Calculated properties

Task: estimate the PBE+rVV10L result for Mn6IrCoN2 in Fm-3m, #225.
Answer: net spin moment 0.94 μ_B/atom